Simulation summary

- orthorhombic Bi1 Pd3 (space group Pmma, #51), (100) facet, film 16.4 angstroms in thickness: hybrid DFT (HSE06) (remark: doubtful: it includes the strain energy of another functional's geometry) surface energy γ 0.9 J/m2
- orthorhombic Au1 Sn1 (space group Pnma, #62), (100) facet, film 8.7 angstroms in thickness: DFT (r2SCAN) surface energy γ 0.6 J/m2
- tetragonal Fe4 Ni4 Pt5 (space group I4/m, #87), (101) facet, film 10.3 angstroms in thickness: DFT (PBEsol) surface energy γ 2.6 J/m2
- ZrCo2Ni4 (space group I4/mmm), (101) surface, 7.3 Å film: HISS (remark: doubtful: it includes the strain energy of another functional's geometry) surface energy γ 1.4 J/m2
- orthorhombic Cu2 Y3 (space group Cmmm, #65), (100) facet, film 8.9 angstroms in thickness: optB88-vdW (remark: doubtful: it includes the strain energy of another functional's geometry) surface energy γ 1.4 J/m2
- Zr8Bi (space group I4/mmm), (001) surface, 8.4 Å film: hybrid DFT (HSE06) (remark: doubtful: it includes the strain energy of another functional's geometry) surface energy γ 1.5 J/m2
- monoclinic In6 Ni1 Rh5 (space group P2/m, #10), (001) facet, film 13.7 angstroms in thickness: hybrid DFT (HSE06) (remark: doubtful: it includes the strain energy of another functional's geometry) surface energy γ 1.2 J/m2
- TaCo4Al3 (space group I4/mmm), (100) surface, 6.1 Å film: HSE12 (remark: doubtful: it includes the strain energy of another functional's geometry) surface energy γ 2.0 J/m2
- orthorhombic Ba1 Ru1 Y3 (space group Pmma, #51), (001) facet, film 19.9 angstroms in thickness: BLYP (remark: doubtful: it includes the strain energy of another functional's geometry) surface energy γ 0.5 J/m2
- orthorhombic Bi1 Ca1 I1 O2 (space group Cmcm, #63), (110) facet, film 15.7 angstroms in thickness: r2SCAN+rVV10 surface energy γ 0.8 J/m2
- tetragonal Au1 Ca2 Ga1 (space group P4/mmm, #123), (110) facet, film 7.6 angstroms in thickness: DFT (PBEsol) surface energy γ 0.8 J/m2
- MgGaAs (space group C2), (100) surface, 11.1 Å film: DFT (r2SCAN) surface energy γ 0.5 J/m2
- Fe2IrAl3 (space group P4/mmm), (110) surface, 8.2 Å film: DFT (r2SCAN) (remark: doubtful) surface energy γ 1.6 J/m2
- rhombohedral ordered Rb$_{2}$S$_{0.5}$Se$_{0.5}$ (space group R-3m, #166), (11-20) facet, film 5.5 angstroms in thickness: DFT (r2SCAN) surface energy γ 0.2 J/m2
- tetragonal Ag1 Bi1 F4 (space group I4$_{1}$md, #109), (110) facet, film 10.8 angstroms in thickness: HISS+SOC (remark: doubtful: it includes the strain energy of another functional's geometry) surface energy γ 0.1 J/m2
- PtPd5GeSi2 (space group Amm2), (010) surface, 22.3 Å film: r2SCAN+SOC (remark: doubtful: it includes the strain energy of another functional's geometry) surface energy γ 1.5 J/m2
- monoclinic Cd1 Hg1 Se3 Zn1 (space group Cm, #8), (010) facet, film 6.3 angstroms in thickness: PET-OMat-S (machine-learned potential) surface energy γ 0.2 J/m2
- monoclinic nickel tungstate (NiWO$_{4}$) (space group P2$_{1}$/c, #14), (001) facet, film 5.0 angstroms in thickness: r2SCAN+SOC surface energy γ 1.0 J/m2
- LaAgInGa (space group F-43m), (110) surface, 10.0 Å film: WC (remark: doubtful: it includes the strain energy of another functional's geometry) surface energy γ 0.9 J/m2
- rhombohedral Ba1 Cu1 Ir1 Ni1 (space group R3m, #160), (11-20) facet, film 6.3 angstroms in thickness: DFT (r2SCAN) (remark: doubtful: it includes the strain energy of another functional's geometry) surface energy γ 1.4 J/m2
- trigonal Cl6 Mn1 Rb1 V1 (space group P312, #149), (11-20) facet, film 9.5 angstroms in thickness: DFT-LDA (remark: doubtful: it includes the strain energy of another functional's geometry) surface energy γ 0.4 J/m2
- orthorhombic Co1 Ni1 Si1 (space group Pnma, #62), (001) facet, film 3.5 angstroms in thickness: DFT (PBEsol) surface energy γ 2.5 J/m2
- tetragonal Bi1 Sc1 Zr1 (space group P4/nmm, #129), (100) facet, film 10.6 angstroms in thickness: r2SCAN+SOC surface energy γ 1.2 J/m2
- rhombohedral Ir1 Pt3 Sb8 (space group R-3, #148), (0001) facet, film 11.2 angstroms in thickness: hybrid DFT (HSE06) (remark: doubtful: it includes the strain energy of another functional's geometry) surface energy γ 1.2 J/m2
- monoclinic Al6 Ti1 (space group C2/m, #12), (100) facet, film 9.5 angstroms in thickness: EAM (force field) surface energy γ 0.9 J/m2
- rhombohedral C1 Sb1 Ti2 (space group R-3m, #166), (11-20) facet, film 8.0 angstroms in thickness: DFT (r2SCAN) surface energy γ 1.7 J/m2
- MnCu2In (space group Fm-3m), (110) surface, 8.6 Å film: SCAN+rVV10 (remark: doubtful: it includes the strain energy of another functional's geometry) surface energy γ 1.4 J/m2
- Rh2ZnB (space group Cmcm), (110) surface, 11.2 Å film: PET-OMat-S (machine-learned potential) surface energy γ 1.8 J/m2
- hexagonal Hf1 Mn6 Sn6 (space group P6/mmm, #191), (10-11) facet, film 12.2 angstroms in thickness: AM05 (remark: doubtful: it includes the strain energy of another functional's geometry) surface energy γ 1.5 J/m2
- orthorhombic ordered Cs$_{0.5}$Li$_{0.5}$CuBr$_{2}$ (space group I222, #23), (100) facet, film 9.8 angstroms in thickness: MS0 (remark: doubtful: it includes the strain energy of another functional's geometry) surface energy γ 0.2 J/m2
- trigonal Bi1 Cs2 F6 (space group P-3m1, #164), (10-10) facet, film 11.2 angstroms in thickness: DFT (r2SCAN) surface energy γ 0.2 J/m2
- YNbSi (space group I4/mmm), (001) surface, 15.5 Å film: DFT (PBEsol) surface energy γ 0.9 J/m2